Relaxed structures from a DFT study of these cases:
- a Ga vacancy with added 2 H near the interface of Al2O3 on GaN(0001)
- a Ga vacancy near the interface of Al2O3 on GaN(0001)

They can include metastable forms and reference structures, such as a clean host or a free molecule. Learned potentials proposed many of the starting structures, and made any amorphous part.

A periodic cell (Al52Ga74H6N75O79, charge -1), relaxed in r2SCAN:
286
Lattice="11.4785 0 0 -0.4415 11.47 0 -0.3313 -0.3754 23.6772" pbc="T T T"
N 7.863 5.501 0.035
N 0.794 10.091 0.027
N 8.742 2.461 0.102
N 2.527 4.011 0.078
N 10.956 4.791 0.114
N 6.964 8.557 0.144
N 6.541 0.176 0.222
N 0.338 1.693 0.178
N 4.75 6.268 0.165
N 1.686 7.066 0.246
N 3.907 9.369 0.185
N 10.047 7.835 0.284
N 9.154 10.891 0.275
Ga 5.162 1.488 0.671
Ga 2.159 2.199 0.698
Ga 7.358 3.741 0.674
Ga 2.545 10.631 0.74
Ga 8.301 0.736 0.846
Ga 10.476 3.014 0.764
Ga 4.314 4.473 0.752
Ga 1.224 5.247 0.8
Ga 9.579 6.007 0.801
Ga 6.557 6.754 0.772
Ga 3.483 7.576 0.817
Ga 0.343 8.362 0.829
Ga 5.672 9.833 0.824
Ga 10.966 11.343 0.79
Ga 8.685 9.086 0.88
N 5.191 1.449 2.655
N 2.115 2.211 2.66
N 10.503 2.98 2.709
N 7.399 3.734 2.67
N 4.309 4.497 2.71
N 1.228 5.27 2.738
N 9.614 6.019 2.747
N 6.532 6.792 2.728
N 2.542 10.63 2.7
N 10.955 11.382 2.725
N 8.289 0.698 2.767
N 3.438 7.568 2.75
N 0.355 8.337 2.76
N 8.723 9.094 2.796
N 5.652 9.861 2.756
Ga 3.436 0.948 3.334
Ga 5.644 3.222 3.334
Ga 6.512 0.192 3.37
Ga 0.356 1.705 3.355
Ga 8.731 2.488 3.373
Ga 2.549 3.982 3.362
Ga 10.943 4.753 3.39
Ga 7.842 5.503 3.362
Ga 4.764 6.279 3.362
Ga 1.673 7.051 3.394
Ga 10.058 7.808 3.387
Ga 6.959 8.575 3.408
Ga 3.872 9.363 3.367
Ga 0.793 10.122 3.398
Ga 9.181 10.889 3.395
N 6.52 0.187 5.313
N 3.431 0.951 5.285
N 0.356 1.706 5.293
N 8.746 2.471 5.323
N 5.647 3.232 5.29
N 2.543 3.993 5.316
N 10.944 4.754 5.338
N 7.849 5.52 5.31
N 4.758 6.297 5.312
N 1.662 7.05 5.338
N 10.062 7.81 5.33
N 6.966 8.591 5.345
N 3.869 9.362 5.313
N 0.785 10.115 5.333
N 9.181 10.879 5.324
Ga 4.316 4.504 5.931
Ga 2.543 10.643 5.938
Ga 11.385 -0.068 6.029
Ga 8.299 0.677 5.974
Ga 5.191 1.454 5.951
Ga 2.102 2.205 5.974
Ga 10.519 2.959 5.991
Ga 7.414 3.737 5.955
Ga 1.225 5.267 5.993
Ga 9.613 6.027 5.969
Ga 6.532 6.8 5.955
Ga 3.429 7.576 5.955
Ga 0.341 8.341 5.968
Ga 8.75 9.101 5.978
Ga 5.636 9.875 5.963
N -0.107 -0.051 7.897
N 8.283 0.665 7.916
N 5.184 1.463 7.894
N 2.103 2.211 7.929
N 10.525 2.97 7.942
N 7.418 3.74 7.9
N 4.314 4.518 7.873
N 9.601 6.017 7.915
N 6.54 6.817 7.896
N 3.422 7.582 7.902
N 0.313 8.234 7.915
N 8.762 9.09 7.921
N 5.625 9.884 7.907
N 2.626 10.681 7.877
N 1.219 5.271 7.96
H 1.682 10.511 8.239
H 0.435 9.172 8.312
Ga 8.752 2.442 8.534
Ga 5.643 3.241 8.507
Ga 2.565 3.981 8.546
Ga 4.769 6.306 8.493
Ga 6.982 8.628 8.518
Ga 6.518 0.208 8.559
Ga 3.438 0.978 8.6
Ga 0.35 1.612 8.615
Ga 10.904 4.747 8.583
Ga 7.841 5.524 8.558
Ga 1.687 7.056 8.604
Ga 10.028 7.777 8.604
Ga 3.865 9.36 8.563
Ga 9.263 10.887 8.567
N 5.636 3.254 10.433
N 4.784 6.322 10.414
N 6.997 8.663 10.449
N 6.492 0.249 10.507
N 3.407 0.922 10.546
N 8.744 2.451 10.475
N 2.603 3.969 10.509
N 7.817 5.529 10.52
N 10.072 7.743 10.548
N 3.867 9.374 10.49
N 9.224 10.886 10.521
N 0.354 1.63 10.622
N 10.878 4.738 10.559
N 1.704 7.013 10.571
N 0.826 9.978 10.659
Ga 7.4 3.714 11.049
Ga 1.225 5.209 11.009
Ga 10.487 2.91 11.128
Ga 4.378 4.556 11.066
Ga 6.517 6.869 11.067
Ga 3.488 7.59 11.093
Ga 8.79 9.116 11.086
Ga 5.641 9.921 11.058
Ga 8.299 0.66 11.166
Ga 5.149 1.517 11.175
Ga 2.119 2.2 11.204
Ga 2.499 10.591 11.203
Ga -0.461 11.223 11.249
Ga 9.541 6.017 11.273
Ga 0.36 8.269 11.252
H 8.305 0.638 12.704
O 1.102 5.033 12.844
O 6.591 7.375 12.838
O 4.808 1.949 12.948
O 7.324 3.383 12.881
O 4.77 4.782 12.912
O 3.883 7.498 12.897
O 9.073 8.972 12.925
O 5.36 9.978 12.88
O 1.839 2.464 13.056
O 10.396 3.004 13.08
O 9.03 6.126 13.135
O -0.284 10.757 13.138
O 2.579 10.874 13.122
O 0.207 7.856 13.195
Al 5.609 3.322 13.737
Al 8.152 7.675 13.659
Al 0.506 3.591 13.785
Al 5.304 8.362 13.803
Al 8.736 2.897 13.877
Al 4.016 6.055 13.925
Al 0.826 6.384 13.939
Al 4.19 10.869 13.925
Al 10.58 9.232 14.046
Al 1.132 11.165 14.296
Al 2.833 2.429 14.544
O 8.648 1.33 14.757
O -0.304 5.242 14.829
O 2.415 6.205 14.772
Al 9.329 5.73 14.908
O 6.966 8.608 14.86
O 5.518 0.461 15.011
O 4.108 3.632 15.001
O 4.258 9.403 14.972
O 5.081 6.84 15.067
O 9.623 7.61 15.112
O 0.419 0.81 15.182
O 6.633 2.977 15.233
O 8.974 4.006 15.189
O 0.731 9.662 15.247
O 9.445 10.237 15.236
O 3.019 0.799 15.271
Al 10.15 0.497 15.354
O 1.341 3.179 15.374
Al 7.01 1.17 15.583
O 7.524 5.928 15.668
Al 7.958 9.632 15.946
Al 6.498 7.308 16.126
Al 7.459 4.211 16.295
Al 4.479 0.849 16.494
Al 2.408 6.489 16.519
Al 0.619 1.97 16.635
Al -0.169 5.041 16.623
O 7.236 11.083 16.555
Al 4.348 3.976 16.729
Al 4.063 9.154 16.659
O 10.319 1.414 16.85
O 0.747 6.449 16.944
O 2.572 8.217 16.859
Al 0.982 9.139 16.894
O 9.727 5.818 16.978
Al 9.62 7.605 17.011
O 7.968 8.27 17.097
O 6.136 1.438 17.204
O 3.817 2.387 17.294
O 5.322 8.051 17.35
O 5.924 4.526 17.381
O 3.239 5.227 17.427
O 10.78 8.888 17.438
O -0.047 3.536 17.518
O 3.966 10.752 17.456
O 8.498 3.811 17.782
Al 9.565 2.454 18.023
Al 7.138 0.367 18.07
O 1.498 1.405 18.132
O 1.561 9.873 18.485
Al 9.06 5.356 18.698
O 8.485 1.185 18.757
Al 3.298 2.331 18.976
O 9.699 7.229 19.016
Al 5.068 7.679 19.063
Al 10.262 9.29 19.117
Al 1.522 -0.011 19.216
Al 5.892 4.641 19.205
O 5.899 10.795 19.248
O 2.127 3.686 19.347
O 8.675 10.119 19.35
O -0.637 11.013 19.312
Al 0.303 3.46 19.389
Al 2.926 5.325 19.373
O 4.648 6.015 19.434
O 3.745 8.815 19.425
Al 4.083 10.657 19.351
O 10.554 2.19 19.513
O 10.702 4.955 19.467
O 1.679 6.648 19.474
O 3.394 0.612 19.602
Al 9.852 0.494 19.673
O 4.805 3.278 19.681
O 7.535 5.211 19.71
Al 1.942 8.452 19.651
Al -0.191 6.666 19.813
O 6.496 8.093 19.936
Al 7.105 9.687 19.859
O 0.117 8.507 20.08
O 1.575 -0.271 21.139
O 6.729 2.089 21.34
O 0.535 3.616 21.314
O 3.043 5.137 21.305
O 3.976 10.627 21.322
O 9.314 0.627 21.407
O 5.806 4.777 21.534
O 2.04 8.66 21.471
O 3.399 2.29 21.551
Al 5.238 2.945 21.559
O 8.961 3.859 21.578
O 10.791 6.323 21.558
O 7.234 9.761 21.63
Al 3.164 0.462 21.675
Al 7.603 5.134 21.653
O 8.022 6.924 21.723
O 4.827 7.647 21.742
O 10.021 9.264 21.732
Al 0.473 9.596 21.76
Al 8.346 2.134 21.892
Al 2.232 3.646 21.87
Al 10.608 4.522 21.908
Al 6.63 8.07 21.886
Al 4.476 5.9 21.98
Al 3.665 9.009 22.01
Al 9.631 7.527 22.137
Al 8.758 10.478 22.137
H -0.014 1.299 22.834
H 6.244 -0.229 22.878
H 1.351 6.716 22.903
N 3.094 0.515 23.646
N 5.26 2.87 23.645

A periodic cell (Al52Ga74H6N75O79, charge -1), relaxed in r2SCAN:
286
Lattice="11.4785 0 0 -0.4415 11.47 0 -0.3313 -0.3754 23.6772" pbc="T T T"
N 7.862 5.503 0.038
N 0.792 10.093 0.03
N 8.74 2.462 0.109
N 2.525 4.012 0.08
N 10.955 4.791 0.124
N 6.961 8.558 0.148
N 6.538 0.177 0.227
N 0.335 1.693 0.188
N 4.748 6.269 0.169
N 1.684 7.066 0.247
N 3.905 9.37 0.188
N 10.045 7.837 0.287
N 9.153 10.893 0.283
Ga 5.159 1.488 0.679
Ga 2.158 2.2 0.706
Ga 7.355 3.744 0.682
Ga 2.544 10.632 0.748
Ga 10.474 3.015 0.775
Ga 4.311 4.474 0.76
Ga 1.224 5.25 0.81
Ga 9.577 6.01 0.811
Ga 6.555 6.755 0.78
Ga 3.48 7.578 0.825
Ga 0.343 8.362 0.836
Ga 5.669 9.833 0.832
Ga 10.966 11.342 0.802
Ga 8.298 0.737 0.854
Ga 8.684 9.085 0.889
N 5.185 1.449 2.66
N 2.113 2.212 2.666
N 10.499 2.983 2.72
N 7.395 3.736 2.675
N 4.307 4.497 2.715
N 1.227 5.272 2.745
N 6.529 6.793 2.733
N 2.54 10.629 2.701
N 10.953 11.381 2.737
N 8.284 0.7 2.775
N 9.612 6.023 2.753
N 3.436 7.569 2.752
N 0.354 8.337 2.761
N 8.721 9.094 2.803
N 5.648 9.861 2.761
Ga 5.638 3.22 3.342
Ga 6.503 0.19 3.377
Ga 3.43 0.941 3.351
Ga 0.355 1.709 3.355
Ga 8.726 2.491 3.377
Ga 2.547 3.985 3.371
Ga 10.943 4.76 3.399
Ga 7.841 5.507 3.371
Ga 4.759 6.282 3.369
Ga 1.67 7.055 3.411
Ga 10.063 7.812 3.405
Ga 6.954 8.575 3.416
Ga 3.865 9.364 3.384
Ga 0.8 10.114 3.414
Ga 9.174 10.888 3.395
N 6.512 0.184 5.321
N 3.422 0.947 5.291
N 0.348 1.71 5.304
N 8.74 2.473 5.329
N 5.644 3.228 5.296
N 2.539 3.993 5.323
N 10.944 4.758 5.347
N 7.85 5.52 5.317
N 4.758 6.294 5.316
N 1.663 7.053 5.342
N 10.062 7.816 5.338
N 3.862 9.358 5.317
N 0.782 10.113 5.339
N 9.173 10.884 5.334
N 6.962 8.591 5.351
Ga 11.39 -0.078 5.939
Ga 4.315 4.504 5.934
Ga 8.283 0.681 5.966
Ga 5.175 1.448 5.963
Ga 2.11 2.203 5.977
Ga 10.511 2.972 5.984
Ga 7.406 3.741 5.96
Ga 1.228 5.279 6.008
Ga 9.614 6.039 5.982
Ga 6.528 6.798 5.959
Ga 3.424 7.578 5.965
Ga 8.747 9.089 5.98
Ga 5.619 9.869 5.977
Ga 2.536 10.634 6.035
Ga 0.347 8.341 6.067
N 11.347 -0.031 7.888
N 8.298 0.664 7.918
N 5.192 1.472 7.903
N 2.109 2.204 7.937
N 10.524 2.949 7.945
N 7.419 3.736 7.907
N 4.321 4.515 7.877
N 9.591 6.007 7.927
N 6.539 6.807 7.901
N 3.426 7.574 7.91
N 0.319 8.267 7.947
N 8.763 9.079 7.927
N 5.642 9.87 7.919
N 2.59 10.667 7.907
N 1.23 5.25 7.974
H 0.146 10.744 8.122
Ga 6.503 0.197 8.546
Ga 8.741 2.447 8.539
Ga 5.64 3.236 8.507
Ga 2.578 3.978 8.542
Ga 4.758 6.311 8.49
Ga 6.978 8.611 8.514
Ga 3.807 9.397 8.526
Ga 3.42 0.892 8.571
Ga 0.374 1.684 8.624
Ga 10.912 4.757 8.571
Ga 7.842 5.524 8.559
Ga 1.644 7.107 8.565
Ga 10.108 7.793 8.579
Ga 9.186 10.856 8.571
H 0.889 9.859 9.705
N 5.636 3.253 10.439
N 4.783 6.318 10.418
N 6.493 0.245 10.505
N 8.744 2.445 10.482
N 2.608 3.965 10.512
N 7.812 5.523 10.527
N 6.998 8.657 10.453
N 3.86 9.369 10.489
N 9.228 10.875 10.52
N 3.407 0.923 10.55
N 0.354 1.624 10.626
N 10.88 4.734 10.557
N 1.701 7.017 10.578
N 10.068 7.735 10.556
N 0.82 9.978 10.724
Ga 1.232 5.206 10.995
Ga 5.638 9.914 11.046
Ga 10.48 2.921 11.131
Ga 7.395 3.711 11.05
Ga 4.38 4.556 11.067
Ga 6.513 6.864 11.067
Ga 3.488 7.585 11.082
Ga 8.783 9.096 11.086
Ga 8.285 0.659 11.169
Ga 5.151 1.519 11.166
Ga 2.134 2.204 11.202
Ga 2.579 10.616 11.221
Ga 9.533 6.006 11.267
Ga 0.33 8.177 11.287
Ga -0.515 11.27 11.299
H 8.338 0.608 12.704
O 1.1 5.021 12.839
O 6.59 7.376 12.839
O 7.321 3.368 12.881
O 4.771 4.776 12.92
O 3.887 7.506 12.894
O 9.081 8.97 12.928
O 5.356 9.989 12.875
O 4.801 1.934 12.952
O 1.836 2.445 13.05
O 10.397 2.994 13.082
O 9.035 6.129 13.141
O -0.249 10.722 13.106
O 2.574 10.848 13.116
O 0.223 7.849 13.198
Al 5.606 3.311 13.741
Al 8.149 7.673 13.657
Al 0.511 3.58 13.783
Al 5.304 8.374 13.798
Al 8.733 2.9 13.881
Al 4.028 6.065 13.917
Al 0.838 6.365 13.943
Al 4.193 10.882 13.929
Al 10.573 9.212 14.071
Al 1.137 11.157 14.309
Al 2.841 2.412 14.531
O 8.644 1.332 14.756
O -0.296 5.234 14.833
O 2.427 6.195 14.765
Al 9.337 5.734 14.913
O 6.969 8.615 14.857
O 5.521 0.469 15.02
O 4.115 3.604 15.004
O 4.264 9.414 14.973
O 5.083 6.848 15.069
O 9.643 7.623 15.112
O 0.409 0.799 15.17
O 6.638 2.98 15.236
O 8.973 4.012 15.187
O 0.717 9.648 15.243
O 9.443 10.247 15.227
O 3.021 0.772 15.253
Al 10.139 0.505 15.365
O 1.352 3.159 15.364
Al 7.012 1.177 15.592
O 7.529 5.937 15.667
Al 7.959 9.638 15.945
Al 6.5 7.316 16.126
Al 7.459 4.218 16.294
Al 4.483 0.847 16.504
Al 2.42 6.493 16.511
Al 0.623 1.973 16.631
Al -0.161 5.058 16.632
O 7.244 11.09 16.558
Al 4.345 3.968 16.73
Al 4.071 9.159 16.66
O 10.32 1.436 16.844
O 2.583 8.221 16.846
O 0.75 6.483 16.915
Al 0.979 9.118 16.895
O 9.731 5.825 16.97
Al 9.621 7.611 17.019
O 7.97 8.274 17.091
O 6.14 1.44 17.212
O 3.814 2.378 17.299
O 5.922 4.525 17.379
O 3.233 5.221 17.42
O 5.327 8.056 17.351
O 10.773 8.9 17.44
O -0.022 3.548 17.512
O 3.971 10.754 17.46
O 8.502 3.819 17.779
Al 9.561 2.459 18.028
Al 7.142 0.368 18.078
O 1.494 1.391 18.116
O 1.557 9.864 18.481
Al 9.06 5.362 18.699
O 8.489 1.189 18.759
Al 3.314 2.333 18.99
O 9.696 7.23 19.01
Al 5.069 7.681 19.066
Al 10.262 9.298 19.123
Al 1.524 -0.014 19.21
Al 5.894 4.644 19.207
O 2.132 3.682 19.346
O 8.673 10.124 19.347
O 5.9 10.797 19.253
O -0.637 11.017 19.316
Al 0.308 3.469 19.387
O 10.708 4.963 19.448
Al 2.926 5.325 19.375
O 4.647 6.015 19.424
O 3.743 8.815 19.422
Al 4.084 10.656 19.359
O 10.559 2.197 19.509
O 1.675 6.647 19.466
O 3.393 0.61 19.599
Al 9.855 0.501 19.68
O 4.812 3.278 19.681
O 7.537 5.213 19.709
Al 1.941 8.451 19.654
Al -0.195 6.669 19.818
O 6.496 8.096 19.938
Al 7.107 9.69 19.866
O 0.114 8.505 20.081
O 1.577 -0.273 21.137
O 6.732 2.092 21.342
O 0.535 3.628 21.311
O 3.045 5.138 21.303
O 3.973 10.625 21.322
O 9.316 0.63 21.412
O 3.398 2.291 21.545
O 5.806 4.78 21.532
O 2.039 8.659 21.472
Al 5.241 2.946 21.569
O 8.963 3.861 21.58
O 10.783 6.321 21.557
O 7.237 9.762 21.634
Al 3.162 0.462 21.683
Al 7.603 5.136 21.66
O 8.02 6.926 21.724
O 4.826 7.647 21.741
O 10.019 9.267 21.732
Al 0.473 9.598 21.768
Al 8.346 2.137 21.902
Al 2.232 3.649 21.875
Al 10.608 4.522 21.924
Al 6.629 8.072 21.893
Al 4.475 5.901 21.989
Al 3.663 9.009 22.017
Al 9.628 7.529 22.143
Al 8.759 10.481 22.147
H -0.018 1.297 22.844
H 6.242 -0.228 22.884
H 1.351 6.715 22.904
N 3.092 0.516 23.648
N 5.259 2.871 23.646

A periodic cell (Al52Ga74H6N75O79, charge +1), relaxed in r2SCAN:
286
Lattice="11.4785 0 0 -0.4415 11.47 0 -0.3313 -0.3754 23.6772" pbc="T T T"
N 7.866 5.499 0.041
N 0.798 10.09 0.034
N 8.745 2.459 0.11
N 2.53 4.008 0.077
N 10.958 4.787 0.12
N 6.967 8.555 0.15
N 6.545 0.175 0.227
N 0.34 1.69 0.186
N 4.753 6.266 0.166
N 1.688 7.065 0.249
N 3.91 9.368 0.187
N 10.05 7.833 0.291
N 9.158 10.89 0.282
Ga 5.165 1.486 0.664
Ga 2.163 2.197 0.691
Ga 7.36 3.74 0.669
Ga 4.316 4.471 0.745
Ga 2.549 10.63 0.735
Ga 8.305 0.734 0.844
Ga 10.48 3.011 0.762
Ga 1.228 5.245 0.793
Ga 9.581 6.004 0.797
Ga 6.559 6.751 0.767
Ga 3.486 7.575 0.809
Ga 0.346 8.36 0.826
Ga 5.675 9.831 0.818
Ga 10.97 11.34 0.787
Ga 8.688 9.084 0.878
N 5.193 1.447 2.658
N 2.116 2.208 2.665
N 10.507 2.975 2.718
N 7.401 3.731 2.673
N 4.311 4.494 2.712
N 1.231 5.267 2.738
N 6.533 6.79 2.73
N 3.44 7.565 2.749
N 2.545 10.628 2.706
N 10.958 11.379 2.734
N 8.292 0.695 2.775
N 9.616 6.015 2.75
N 0.357 8.334 2.766
N 8.725 9.093 2.803
N 5.654 9.859 2.757
Ga 3.44 0.947 3.325
Ga 0.361 1.701 3.349
Ga 5.646 3.22 3.326
Ga 6.513 0.188 3.361
Ga 8.733 2.487 3.365
Ga 2.552 3.981 3.353
Ga 10.947 4.751 3.381
Ga 7.844 5.5 3.354
Ga 4.766 6.276 3.352
Ga 1.678 7.045 3.383
Ga 10.059 7.803 3.378
Ga 6.96 8.57 3.399
Ga 3.877 9.358 3.356
Ga 0.798 10.117 3.389
Ga 9.184 10.884 3.388
N 6.519 0.185 5.315
N 3.43 0.952 5.287
N 0.353 1.7 5.308
N 8.743 2.471 5.324
N 5.645 3.232 5.29
N 2.54 3.991 5.316
N 10.944 4.752 5.338
N 7.847 5.519 5.309
N 4.756 6.297 5.31
N 1.662 7.048 5.335
N 10.058 7.807 5.332
N 6.964 8.59 5.345
N 3.869 9.359 5.311
N 0.787 10.111 5.344
N 9.184 10.879 5.337
Ga 5.192 1.457 5.941
Ga 7.409 3.739 5.947
Ga 4.315 4.506 5.922
Ga 6.528 6.797 5.947
Ga 3.428 7.573 5.947
Ga 2.555 10.644 5.923
Ga 11.392 -0.08 5.999
Ga 8.293 0.682 5.959
Ga 2.106 2.21 5.968
Ga 10.511 2.964 5.977
Ga 1.224 5.266 5.985
Ga 9.607 6.023 5.96
Ga 0.339 8.324 5.953
Ga 8.743 9.093 5.969
Ga 5.634 9.874 5.955
N 11.319 -0.007 7.908
N 8.282 0.67 7.911
N 5.183 1.465 7.89
N 2.1 2.215 7.932
N 10.517 2.965 7.936
N 7.415 3.739 7.897
N 4.311 4.519 7.867
N 9.596 6.013 7.911
N 6.536 6.816 7.892
N 3.415 7.583 7.9
N 0.303 8.236 7.913
N 8.756 9.087 7.921
N 5.62 9.885 7.906
N 2.622 10.687 7.873
N 1.214 5.274 7.96
H 1.677 10.502 8.209
H 0.429 9.182 8.273
Ga 8.741 2.449 8.539
Ga 5.638 3.245 8.504
Ga 2.569 3.991 8.545
Ga 4.765 6.305 8.49
Ga 6.97 8.618 8.516
Ga 6.507 0.204 8.559
Ga 3.441 0.982 8.598
Ga 0.359 1.665 8.632
Ga 10.904 4.754 8.585
Ga 7.835 5.523 8.558
Ga 1.687 7.053 8.6
Ga 10.018 7.767 8.604
Ga 3.866 9.354 8.555
Ga 9.206 10.87 8.579
N 5.624 3.258 10.427
N 4.772 6.328 10.41
N 6.985 8.667 10.445
N 6.471 0.252 10.504
N 3.39 0.928 10.542
N 8.732 2.454 10.475
N 2.597 3.978 10.504
N 7.807 5.532 10.518
N 10.057 7.746 10.547
N 3.841 9.38 10.487
N 9.193 10.888 10.524
N 0.34 1.655 10.622
N 10.87 4.75 10.556
N 1.69 7.03 10.572
N 0.778 10.011 10.877
Ga 1.22 5.211 11.015
Ga 10.463 2.939 11.143
Ga 7.384 3.72 11.051
Ga 4.373 4.562 11.073
Ga 6.505 6.868 11.07
Ga 3.483 7.589 11.103
Ga 8.768 9.11 11.104
Ga 5.632 9.921 11.061
Ga 8.262 0.676 11.175
Ga 5.14 1.531 11.179
Ga 2.119 2.22 11.214
Ga 2.552 10.623 11.244
Ga -0.111 -0.153 11.262
Ga 9.523 6.012 11.286
Ga 0.317 8.197 11.302
H 8.303 0.609 12.709
O 1.099 5.023 12.843
O 6.595 7.379 12.831
O 4.782 1.958 12.944
O 7.312 3.372 12.872
O 4.773 4.785 12.91
O 3.885 7.506 12.898
O 9.09 8.957 12.927
O 5.361 9.98 12.877
O 1.831 2.453 13.048
O 10.384 3.002 13.075
O 9.038 6.125 13.142
O -0.224 10.714 13.08
O 2.596 10.861 13.127
O 0.218 7.831 13.2
Al 5.601 3.322 13.748
Al 8.149 7.667 13.668
Al 0.496 3.583 13.797
Al 5.313 8.363 13.813
Al 8.718 2.905 13.887
Al 4.028 6.06 13.927
Al 4.209 10.867 13.943
Al 0.84 6.358 13.964
Al 10.576 9.171 14.104
Al 1.166 11.162 14.334
Al 2.841 2.417 14.532
O 8.636 1.328 14.741
O -0.293 5.215 14.834
O 2.433 6.19 14.77
Al 9.341 5.729 14.927
O 6.977 8.612 14.853
O 5.513 0.483 15.012
O 4.114 3.618 14.996
O 4.278 9.408 14.981
O 0.387 0.794 15.124
O 5.095 6.848 15.061
O 9.66 7.625 15.109
O 6.643 2.983 15.227
O 8.974 4.009 15.19
O 0.715 9.643 15.237
O 9.444 10.246 15.209
O 3.006 0.773 15.258
Al 10.123 0.505 15.365
O 1.351 3.148 15.362
Al 7.01 1.178 15.591
O 7.536 5.941 15.652
Al 7.962 9.638 15.944
Al 6.508 7.313 16.134
Al 7.46 4.22 16.295
Al 4.483 0.849 16.51
Al 2.422 6.498 16.517
O 7.251 11.095 16.55
Al 0.623 1.972 16.628
Al -0.156 5.06 16.639
Al 4.344 3.975 16.729
Al 4.077 9.158 16.671
O 10.325 1.441 16.833
O 2.587 8.224 16.842
O 0.743 6.501 16.89
Al 0.981 9.11 16.896
O 9.731 5.822 16.961
Al 9.626 7.608 17.034
O 7.974 8.271 17.085
O 6.142 1.44 17.208
O 3.816 2.383 17.291
O 5.923 4.534 17.37
O 3.229 5.222 17.423
O 5.331 8.05 17.353
O 10.77 8.908 17.435
O -0.012 3.55 17.513
O 3.973 10.756 17.459
O 8.503 3.818 17.777
Al 9.563 2.459 18.027
Al 7.146 0.368 18.076
O 1.499 1.379 18.096
O 1.559 9.859 18.479
Al 9.062 5.357 18.7
O 8.495 1.186 18.755
Al 3.326 2.333 18.987
O 9.701 7.223 19.001
Al 5.073 7.678 19.069
Al 10.27 9.308 19.119
Al 1.529 -0.015 19.202
Al 5.897 4.644 19.199
O 5.904 10.796 19.249
O -0.631 11.021 19.315
Al 0.312 3.466 19.388
O 2.139 3.674 19.354
Al 2.926 5.325 19.376
O 4.649 6.012 19.43
O 3.747 8.814 19.424
O 8.679 10.123 19.357
Al 4.089 10.656 19.36
O 10.563 2.196 19.505
O 10.71 4.96 19.453
O 1.673 6.646 19.456
O 3.395 0.612 19.599
Al 9.86 0.502 19.681
O 4.822 3.274 19.676
O 7.538 5.212 19.708
Al 1.943 8.449 19.653
Al -0.193 6.668 19.818
O 6.501 8.095 19.94
Al 7.11 9.69 19.867
O 0.114 8.506 20.081
O 1.581 -0.276 21.137
O 6.734 2.082 21.349
O 0.537 3.62 21.313
O 3.043 5.14 21.303
O 3.979 10.626 21.323
O 9.324 0.631 21.414
O 3.41 2.29 21.549
O 5.809 4.773 21.537
O 2.04 8.652 21.473
Al 5.246 2.942 21.557
O 8.963 3.858 21.581
Al 7.606 5.133 21.648
O 10.788 6.32 21.56
O 7.238 9.761 21.638
Al 3.167 0.461 21.671
O 8.024 6.922 21.729
O 4.831 7.645 21.745
O 10.026 9.264 21.742
Al 0.476 9.595 21.759
Al 8.351 2.133 21.895
Al 2.236 3.645 21.862
Al 10.61 4.52 21.911
Al 6.634 8.07 21.885
Al 4.48 5.898 21.977
Al 3.666 9.007 22.007
Al 9.632 7.527 22.141
Al 8.763 10.478 22.139
H -0.013 1.294 22.841
H 6.251 -0.229 22.883
H 1.352 6.716 22.905
N 3.097 0.514 23.649
N 5.265 2.868 23.651
